With DFT (r2SCAN), we obtain for Mg4ZnCdO6 [C2/m] (remark: without LO-TO splitting) a top zone-centre optical mode of 627 1/cm. Calculations on TiMgSiO₅ [Cc] with DFT (r2SCAN) yield a static relative permittivity of 45.6. Calculations on Zn₃Cd₂S₃Te₂ [R3m] with hybrid DFT (HSE06) yield a calculated VBM–CBM gap of 0.62 eV. With DFT (r2SCAN), we obtain for Ir₃CoSb₄Te₄ [R3] (-2.4% biaxial strain in the (0001) plane) a frequency of the lowest Γ-point optical mode (negative values denote imaginary frequencies) of 93.90 1/cm. Calculations on Zn₃CaBa₂O₃S₃ [R3] with LC-ωPBE yield a calculated VBM–CBM gap of 8.66 eV. With DFT (PBEsol), we obtain for Ca4SeTe3 [Cmmm] (-1.5% uniaxial strain along [010]) an E_strain of 2.103 meV/atom and a uniaxial stress (tension positive) of -1.559 GPa. With rSCAN, we obtain for Cu₅Y [F4̄3m] a formation enthalpy of -0.17 eV/atom. With rVV10, we obtain for Sn2Ge3SeTe4 [R3m] a formation enthalpy of -0.22 eV/atom. Calculations on AlBN2 [R3m] (at 10 GPa) with DD-RSH-CAM yield a calculated VBM–CBM gap of 5.06 eV. Calculations on BiLaO₂Se [I4mm] with DFT-LDA yield a formation enthalpy of -2.24 eV/atom. With DFT (PBEsol), we obtain for AuPtSc [I4mm] (remark: without LO-TO splitting) a top zone-centre optical mode of 224 1/cm. Calculations on Zn₃AuAg₂ [R3̄m] with DFT (r2SCAN) yield a cell volume per atom of 16.0 A^3/atom. Calculations on BiMn₂S [R3̄m] with AM05+SOC yield a calculated VBM–CBM gap of 0.00 eV. Calculations on Mg₃SOSe [Cc] with SCAN+rVV10 yield a cell volume per atom of 19.0 A^3/atom. Calculations on RuHfTi₄ [P4/mmm] with TM yield a formation enthalpy of -0.21 eV/atom. Calculations on Sc₄AsS₄ [I4/m] with hybrid DFT (HSE06) yield a formation enthalpy of -1.97 eV/atom.